We ran PBEsol ΔSCF on HSE06 geometries on a Si atom (bonded to 1 O at 1.65 Å, 1 Br at 2.25 Å, 1 Si at 2.31 Å and 1 Ge at 2.32 Å; bonded to the added Br; 0.8 Å into the Si0.75Ge0.25 from the Si0.75Ge0.25/SiO2 interface at the channel's upper face) at a Si dangling bond (backed by one Ge, one O and one Si) with added Br (charge 0; 0.2 Å into the Si0.75Ge0.25 from the Si0.75Ge0.25/SiO2 interface at the channel's upper face) in a stack of HfO2 with an interfacial layer of SiO2 on Si0.75Ge0.25(001) strained to match silicon (remark: atoms' shifts narrowly missed their lab check; one small model of the interface; the alloy is an ordered stand-in; the frozen core made Si's shifts 12% too large in test molecules) and found that its defect-induced shift in the Si 2p binding energy of the same atom is 0.56 eV, its initial-state part of the defect-induced Si 2p BE shift (same atom, with vs. without the defect) is 0.70 eV and its final-state component of the Si 2p CLS vs. the same atom in the defect-free cell is -0.14 eV.

When an added Si atom (bonded to 4 Si at 2.15 to 2.16 Å; 6.8 Å into the 4H-SiC from the interface) at Si on C's site (charge 0; 6.8 Å into the 4H-SiC from the interface) in a stack of SiO2 on (11-20) 4H-SiC is calculated with PBEsol ΔSCF on HSE06 geometries (remark: atoms' shifts narrowly missed their lab check; one small model of the interface; the frozen core made Si's shifts 12% too large in test molecules), the E_B(Si 2p) − ⟨E_B⟩(Si 2p inside defect-free 4H-SiC) is -2.83 eV, the initial-state (IS) core-level shift ΔE_IS of Si 2p, with the mean binding energy inside defect-free 4H-SiC taken as zero is -2.50 eV and the final-state contribution to the Si 2p core-level shift relative to the mean line inside defect-free 4H-SiC is -0.33 eV.